At the r2SCAN0 level, a neutral Te interstitial in Zn5SSe2Te2 (space group Cm) (30-atom cell) shows a calculated widest gap near the Fermi level of 3.028 eV and a calculated gap between filled and empty levels of 3.028 eV.

According to DFT (PBEsol), Ge_Ga (site 2 of 2) in gallium aluminum arsenide Ga3Al5As8 (space group No. 25) (1 out of 6) has a calculated widest gap near the Fermi level of 0.737 eV and a calculated gap between filled and empty levels of 0.000 eV.

At the hybrid DFT (HSE06) level, Mo2STe7W2 (space group No. 1) shows a calculated widest gap near the Fermi level of 0.969 eV and a calculated gap between filled and empty levels of 0.969 eV.

According to DFT (r2SCAN), the barium niobium oxide Ba2Nb2O7 (space group No. 36) has a calculated widest gap near the Fermi level of 3.263 eV and a calculated gap between filled and empty levels of 3.263 eV.

At the rev-vdW-DF2+U level, Sb substituting for Se in MgZnSeTe (space group R3m) (1 in 7) shows a calculated widest gap near the Fermi level of 1.288 eV and a calculated gap between filled and empty levels of 0.128 eV.

According to hybrid DFT (HSE06), neutral v_Po in BaCdOPo (space group No. 186) (32-atom supercell) has a calculated widest gap near the Fermi level of 0.826 eV and a calculated gap between filled and empty levels of 0.826 eV.

According to GW (G₀W₀@r2SCAN), neutral v_Ga (site 2 of 2) in magnesium gallium tin nitride MgGa2SnN4 (space group No. 6) (32-atom supercell) has a calculated widest gap near the Fermi level of 1.444 eV and a calculated gap between filled and empty levels of 1.444 eV.

According to DFT (LDA), Zn3S2Se (space group P31m) has a calculated widest gap near the Fermi level of 1.795 eV and a calculated gap between filled and empty levels of 1.795 eV.